First-principles data

underdense amorphous InGaZnO$_4$ of density 5.24 g/cm³, O atom (bonded to 3 In; 3.96 Å from the defect) at interstitial H (charge -1; as H on metal; nearest metals Zn at 1.8 Å, In at 1.9 Å, Zn at 2.7 Å, Ga at 2.7 Å and In at 2.8 Å); DFT (r2SCAN) (remark: not checked against measurements; a learned potential made the glass; usually not the lowest form at this charge; includes a lasting rearrangement of the glass; without the cell's charged background, about 0.2 eV higher per unit of positive charge; with the core hole its sign may differ); initial-state O 1s binding-energy shift (relative to its element's mean in the defect-free film): -0.52 eV; initial-state O 1s binding-energy shift (relative to the same atom without the defect): -0.15 eV